First-principles data

amorphous In-Ga-Zn-O (In:Ga:Zn = 3:1:2), O atom (bonded to 1 In and 3 Zn; 3.20 Å from the defect) at interstitial H (charge -1; as a hydroxyl; nearest metals Zn at 2.5 Å, Ga at 2.9 Å, In at 2.9 Å, Ga at 2.9 Å and In at 3.0 Å); HSE06 on r²SCAN geometries (remark: such values missed their lab check; a learned potential made the glass; it may ionize in a larger cell; metals trap two of the electrons, and in HSE06 such forms are almost never as stable as charge +1); quadrupole coupling C_Q of ¹⁷O 3.11 MHz
underdense amorphous InGaZnO₄ of density 5.24 g/cm³, O atom (of a hydroxyl; neighbours In at 2.22 Å (which has 5 O), In at 2.25 Å (6 O), In at 2.30 Å (5 O); H at 0.969 Å; 0.97 Å from the defect) at interstitial H (charge +1; as a hydroxyl; nearest metals In at 2.6 Å, In at 2.7 Å, In at 2.7 Å, Zn at 2.7 Å and Zn at 3.6 Å); HSE06 on r²SCAN geometries (remark: such values missed their lab check; a learned potential made the glass); quadrupole coupling C_Q of ¹⁷O -6.27 MHz; field-gradient asymmetry η 0.46
amorphous Ga-Zn-O with Ga:Zn = 1:1, O atom (bonded to 2 Ga and 2 Zn at 1.86 to 2.32 Å), defect-free, melt-quenched sample 2; HSE06 on r²SCAN geometries (remark: such values missed their lab check; a learned potential made the glass; the sign means little, as η is near 1); quadrupole coupling C_Q of ¹⁷O -3.49 MHz
amorphous In-Ga-Zn-O (In:Ga:Zn = 5:1:6), O atom (bonded to 1 In and 3 Zn; 3.65 Å from the defect) at interstitial H (charge -1; as a hydroxyl; nearest metals Zn at 2.3 Å, In at 2.6 Å, In at 2.8 Å, Zn at 2.9 Å and In at 2.9 Å); LAK on r²SCAN geometries (remark: such values missed their lab check; a learned potential made the glass; it may ionize in a larger cell; metals trap two of the electrons, and in HSE06 such forms are almost never as stable as charge +1); quadrupole coupling C_Q of ¹⁷O -2.54 MHz
amorphous In-Ga-Zn-O (In:Ga:Zn = 2:1:2), O atom (bonded to 2 In and 1 Zn; 3.00 Å from the defect) at an O vacancy holding two H (charge 0; as two H on metals; the missing O was bonded to 2 In and 2 Zn; nearest metals In at 2.2 Å, In at 2.2 Å, Zn at 2.6 Å, Zn at 3.1 Å and In at 3.7 Å); LAK on r²SCAN geometries (remark: such values missed their lab check; a learned potential made the glass; the sign means little, as η is near 1); quadrupole coupling C_Q of ¹⁷O 2.87 MHz
amorphous Ga-Zn-O with Ga:Zn = 1:5, O atom (bonded to 1 Ga and 2 Zn; 3.47 Å from the defect) at interstitial H (charge +1; as a hydroxyl; nearest metals Zn at 2.6 Å, Zn at 2.7 Å, Zn at 2.8 Å, Zn at 3.0 Å and Zn at 3.0 Å); r²SCAN (remark: such values missed their lab check; a learned potential made the glass; includes a lasting rearrangement of the glass); quadrupole coupling C_Q of ¹⁷O 4.16 MHz; field-gradient asymmetry η 0.53
amorphous In-Ga-Zn-O (In:Ga:Zn = 4:1:1), O atom (bonded to 3 In and 1 Ga; to 2 In and 1 Ga without the defect; 2.59 Å from the defect) at interstitial H (charge -1; as H on metal; nearest metals In at 1.9 Å, In at 2.0 Å, Ga at 2.8 Å, In at 3.0 Å and In at 3.1 Å); LAK on r²SCAN geometries (remark: such values missed their lab check; a learned potential made the glass; usually not the lowest form at this charge); quadrupole coupling C_Q of ¹⁷O 3.65 MHz
amorphous In-Ga-Zn-O (In:Ga:Zn = 1:3:6), O atom (bonded to 1 In, 1 Ga and 1 Zn; 3.25 Å from the defect) at interstitial H (charge -1; as H on metal; nearest metals Zn at 1.7 Å, Zn at 1.7 Å, Ga at 2.6 Å, Zn at 2.7 Å and Ga at 3.0 Å); r²SCAN (remark: such values missed their lab check; a learned potential made the glass; usually not the lowest form at this charge; the sign means little, as η is near 1); quadrupole coupling C_Q of ¹⁷O 4.15 MHz; field-gradient asymmetry η 0.91